Computed values

* α-cristobalite SiO₂(101) with a single-silanol density of 4.9 nm⁻², reaction O-Sn(iPr)(NMe2)2* + H2O → O-Sn(iPr)(NMe2)(OH)* + HNMe2 (co-reactant's ligand exchange; following O-H* + Sn(iPr)(NMe2)3 → O-Sn(iPr)(NMe2)2* + HNMe2; the grafted Sn is bonded to one O of the surface), A_cell = 1.63 nm²: HSE06-D3(BJ)//r2SCAN+rVV10 with a CCSD(T) cluster correction (remark: not checked against measurements) pre-reaction adsorption energy (negative = energetically favorable) -0.65 eV, energy of the separated products relative to the separated reactants -0.06 eV, relative energy of the adsorbed product state before desorption (separated reactants = 0) -0.66 eV, E_des of the gas-phase product 0.60 eV